Computed values

TlBO₃ [R3̄c, rhombohedral] was studied in r2SCAN, where its mass density equals 7.58 g/cm³, its E_hull (compound itself excluded from the hull) equals -39 meV per atom and its cohesive energy Ec equals 5.06 eV per atom.

strontium thioaluminate (SrAl₂S₄) [Cccm, orthorhombic] was studied in r2SCAN, where its mass density equals 2.70 g/cm³, its E_hull (compound itself excluded from the hull) equals 9 meV per atom and its cohesive energy Ec equals 4.66 eV per atom.